Simulation summary

According to r²SCAN+rVV10, cubic K3RbBr4 (Pm-3m) has a net magnetic moment μ of 0.00 μB per atom. According to r²SCAN+rVV10, Nb2CSb2 (P-3m1) has a net magnetic moment μ of 0.00 μB per atom.